Crystal & Theory & Distance from Ti to the nearest W [Å] \\
\hline
Ti in place of one W atom 5.1 Å below the Si-terminated tetragonal WSi2(112) surface & rev-vdW-DF2 & 3.20 \\